Computed values

amorphous InGaZnO4 of low density (4.75 g/cm³), O atom (bonded to 1 In and 3 Ga; 3.70 Å from the defect) at an O vacancy (charge +2; the missing O was bonded to 1 In, 1 Ga and 2 Zn; nearest metals Zn at 2.0 Å, Ga at 2.1 Å, Zn at 2.1 Å, In at 2.9 Å and Zn at 3.1 Å) | HSE06 on r2SCAN geometries (remark: such values missed their lab check; a learned potential made the glass) | ¹⁷O quadrupolar coupling constant C_Q 3.08 MHz